First-principles data

Formula, System, Method, Remark, Result
"ZrO2(-111) (monoclinic, hydroxylated, bridging OH at 4.5 nm⁻²)", "surface Zr atom (bonded to 8 O; 1.9 Å below the adsorbate-free surface's top heavy atom) beside intact adsorbed Si(OEt)4, 0.75 nm⁻² coverage", r2SCAN ΔSCF on r2SCAN+rVV10 geometries, "its lab check passed, but had no case like this; a bond of the surface opens; less sure for a transition metal in a compound", ΔBE(Zr 3d5/2) vs. the substrate peak 0.21 eV; initial-state part of BE(Zr 3d5/2) − BE(substrate Zr 3d5/2) 0.18 eV; final-state (screening) contribution to the Zr 3d5/2 binding energy shift from the substrate line 0.03 eV
uncovered (110) face of molybdenum, "Zr atom (bonded to 4 N) of intact adsorbed Zr(NEtMe)4, 0.65 nm⁻² coverage", r2SCAN ΔSCF on r2SCAN+rVV10 geometries, not checked against measurements; less sure for a transition metal in a compound, "core-level Zr 3d5/2 binding-energy shift (relative to Zr bonded to 4 N in gaseous Zr(NEtMe)4, after adding the adsorbate-free surface's work function) -0.49 eV; initial-state part of the Zr 3d5/2 shift (relative to Zr bonded to 4 N in gaseous Zr(NEtMe)4, after adding the adsorbate-free surface's work function) 2.10 eV; final-state (screening) part of the Zr 3d5/2 shift (relative to Zr bonded to 4 N in gaseous Zr(NEtMe)4, after adding the adsorbate-free surface's work function) -2.59 eV"